Calculations on Co5Ga6 (space group Immm) with r²SCAN yield a density of 8.68 g/cm^3, an energy above the convex hull of competing phases of 11 meV atom⁻¹, a cohesive energy (E_coh) of 3.88 eV/atom and a DOS at EF of 0.40 per eV per atom.
With r²SCAN+rVV10, we obtain for the ordered ZnSe0.5S0.5 (10-10) surface (space group P3m1) a γ_surf of 0.54 J/m^2.
With HSE06, we obtain for ordered Sn0.2Ge0.8O2 (space group P-1) a calculated band gap of 3.47 eV.
Calculations on PbInO2 (space group R-3m) with r²SCAN yield a density of 8.84 g/cm^3, an energy above the convex hull of competing phases of 77 meV atom⁻¹, a cohesive energy (E_coh) of 4.12 eV/atom and a DOS at EF of 0.10 per eV per atom.